{"formula": "BCl3 on the InP(100) 2×2 reconstruction, P-dimer terminated, one H per dimer", "case": "undissociated, 0.72 molecules/nm²", "xc": "rev-vdW-DF2//r2SCAN+rVV10", "remark": "not checked against measurements", "adsorption energy (negative if bound) [eV]": -1.03}
{"formula": "HCHO adsorbed on Mo(110) already carrying 12.5 CO adsorbates per square nanometre", "case": "1.12 nm² of surface per periodic cell", "xc": "optB88-vdW//rev-vdW-DF2", "remark": "the same calculation in rev-vdW-DF2 missed its lab check on clean surfaces", "adsorption energy (negative if bound) [eV]": -0.81, "change in adsorption energy from the clean surface (positive if weaker) [eV]": 1.52}